Computed values

Crystal	Space group	System	Theory	Lowest zone-center optical phonon frequency (negative if imaginary) [cm⁻¹]
Hf₃TaCN₃	Pm3̄m	-	r2SCAN meta-GGA	121.2
BFCl₂	Cmcm	under an applied pressure of 3 GPa	r2SCAN+D3(BJ)	58.36